First-principles data

crystal, case, method, remark, reaction energy (from the separated reactants to the adsorbed products) [eV]
amorphous HfO2 with 6.7×10¹⁴ OH/cm², "reaction [C5H13O2Si]* + MoCl5 → Cl* + [C5H13O2Si]MoCl4* at a full inhibitor layer of trimethoxy(propyl)silane (bound by Si(nPr)(OMe)3 + H* → SiC5H13O2* + CH4O; 2.5 per nm²), simulation cell cross-section 1.19 nm²", HSE06-D3(BJ)//r2SCAN+rVV10, not checked against measurements; its electronic state is in doubt; one patch of a glass that a learned potential made, 0.27